Computed values

Calculations on Sn2WO6 in #143 with r2SCAN+rVV10 yield an energy of formation of -1.88 eV per atom.